DFT results

We ran r2SCAN meta-GGA on Zn4CdBeS2TeSe3 (P1, no. 1) and found that its ΔHf is -0.8 eV atom⁻¹.
We ran r2SCAN meta-GGA on Ga3AlO4 (C2, no. 5) (remark: doubtful) and found that its harmonic average of the effective mass of holes over crystal directions is 0.739 m_e.
When LiNa2BiCl6 (R3) is calculated with r2SCAN meta-GGA (remark: doubtful), the conduction-band effective mass is 1.99 m_e.
When HgAu2SiTe4 (I-42m, no. 121) is calculated with HSE06 hybrid DFT, the volume is 31 Å3/atom.
We ran r2SCAN+D3(BJ) on MoTiSSe3 (P3m1, no. 156) (+0.8% biaxial strain in the (0001) plane) and found that its length of lattice vector a is 3.378 angstrom, its c is 12.60 angstrom, its volumetric mass density is 5.505 g/cm³, its mean NN distance is 2.504 angstrom, its minimum first-shell distance around Se is 2.541 angstrom and its longest Se–X distance (X = first-shell neighbor) is 2.569 angstrom.
When TiAgAl3 (P3m1) (on the lattice of TiCuAl3) is calculated with r2SCAN meta-GGA, the product of resistivity and electron mean free path along the c direction is 7.393 10⁻¹⁶ Ω m².
We ran SG4 on Ge3Si2C (P3m1, no. 156) (-1% biaxial strain in the (10-10) plane) and found that its volume is 18 Å3/atom.
We ran LAK on MgHfO3 (Cmcm) and found that its harmonic average of the effective mass of holes over crystal directions is 0.916 m_e.